Computed values

| Crystal | Space group | System | Functional | Remark | Result |
|---|---|---|---|---|---|
| Ba4Sb6O19 | I23, No. 197 | Mo(Sb), Δμ at the growth limit of lowest defect ΔHf | r²SCAN with HSE06 band edges | - | defect formation enthalpy with the Fermi energy at midgap 1.49 eV |
| BiMnVO5 | P-1 | - | r²SCAN+U | - | energy above the convex hull 0.0 meV per atom; mass density 5.80 g/cm³; ΔEf with SOC -2.019 eV/atom |
| SrTe3O8 | P42/m, No. 84 | Cl(O), 8k site at (0.19, 0.59, 0.19) | r²SCAN with HSE06 band edges | - | 0–0 transition energy for hole capture starting from charge state -1 2.32 eV; relaxation energy E_rel (hole capture, initial charge -1) 1.06 eV; mean phonon energy ħω for hole capture at q = -1 53 meV; Huang–Rhys factor (lower bound) for hole capture in the -1 charge state 19.9; classical nonradiative hole-trapping barrier (defect charge -1 before capture) 0.37 eV; peak emission energy Eem for hole capture at charge -1 (if radiative) 1.26 eV |
| M-YTaO4 | - | Y(Ta), Δμ at the growth limit of lowest defect ΔHf | r²SCAN with HSE06 band edges | further charges may be stable | defect formation enthalpy with the Fermi energy at midgap 0.23 eV |
| AgInSeS | Cc, No. 9 | Va(Ag) | HSE | - | (0/−1) level relative to the valence band maximum 0.05 eV; (0/−1) level's depth below the conduction band minimum 1.17 eV |
| CuC2S2O6F6 | P-1, No. 2 | - | r²SCAN+rVV10 | - | magnetic moment per atom 0.00 Bohr magnetons per atom |
| hexagonal BN | - | (Mg(B)–Be(B)) defect complex | r²SCAN | Be_B–Mg_B(0) has rearranged away from the named sites | pair binding energy for Be(B)′ + Mg(B)^• ⇌ (Be(B)-Mg(B))^× (isolated defects minus complex) 1.39 eV |
| CuP10 | P-1, No. 2 | H(i) | r²SCAN+rVV10 with HSE06 band edges | - | (+1/−1) level relative to the valence band maximum 1.10 eV; (+1/−1) level's depth below the conduction band minimum 0.57 eV |
| BaLa2MnS5 | I4/mcm, No. 140 | (101) face, outermost layer S, subsurface BaMn, from the bulk band edges | HSE | - | ionisation energy 4.89 eV |
| NiV2S5 | Cmcm, No. 63 | - | r²SCAN+rVV10 | - | monolayer thickness t (top to bottom atomic plane) 4.04 angstrom; layer strain upon isolation from the bulk -0.2 %; repeat distance per layer in the bulk 6.02 angstrom; shortest interlayer contact 3.48 angstrom |
| CrTaF6 | I4/mmm, No. 139 | (001) face, outermost layer F, subsurface CrTaF4, from the bulk band edges | HSE | - | ionisation energy 4.98 eV |
| BaMn2Sn2 | I4/mmm | (103) surface, ending in Mn over Sn | r²SCAN | - | local magnetic moment of the topmost Mn atoms 4.20 μB |